| compound | space group | system | method | d_min(Pt–P), q = +2 [Å] | distance of the Pt atom from the lattice site, charge +2 [Å] | d_min(Pt–P), q = -2 [Å] | distance of the Pt atom from the lattice site, charge -2 [Å] |
|---|---|---|---|---|---|---|---|
| ordered In₀.₂₅Al₀.₇₅P | P-43m, no. 215 | platinum replacing indium (Pt_In), atomically ordered alloy | DFT (r2SCAN) | 2.34 | 0.04 | 2.37 | 0.01 |